TiTaCu2 [P4/mmm] by PBE -> total magnetic moment per atom 0.05 μB per atom
NiAs [P6$_{3}$/mmc], keeping the NiSb lattice by PBEsol -> total magnetic moment per atom 0.00 μB per atom
VHfN$_{2}$ [R3m] by HSE06 -> total magnetic moment per atom 0.41 μB per atom
VWSi [F-43m] by PBE+rVV10L -> total magnetic moment per atom 0.34 μB per atom
NiTiGe [F-43m], keeping the TiNiSn lattice by LDA -> total magnetic moment per atom 0.00 μB per atom
CoTe [P63/mmc], on the lattice of RhTe by r2SCAN -> total magnetic moment per atom 0.64 μB per atom
magnesium copper oxide MgCuO2 [P-4m2] by PBEsol -> total magnetic moment per atom 0.23 μB per atom
AlAg$_{2}$Ni [F-43m], keeping the NiCu$_{2}$Al lattice by PBE -> total magnetic moment per atom 0.00 μB per atom
TiBr$_{2}$ [Fm-3m] by revPBE -> total magnetic moment per atom 0.67 μB per atom
CdCo2Ge [Fm-3m] by PBEsol -> total magnetic moment per atom 0.13 μB per atom
CaNi2 [Fd-3m], on the lattice of CaPd2 by PBEsol -> total magnetic moment per atom 0.12 μB per atom
Ag$_{3}$Fe [Pm-3m] by PBE (remark: not the ground state) -> total magnetic moment per atom 0.74 μB per atom
TiCl$_{2}$ [Fm-3m] by PBEsol -> total magnetic moment per atom 0.67 μB per atom
VSe [P6$_{3}$/mmc] by r2SCAN (remark: not the ground state) -> total magnetic moment per atom 1.49 μB per atom
CuAgRhRu [F-43m], keeping the RuRhAgAl lattice by LDA -> total magnetic moment per atom 0.00 μB per atom
AlNiAgTi [P4mm] by PBE (remark: doubtful) -> total magnetic moment per atom 0.19 μB per atom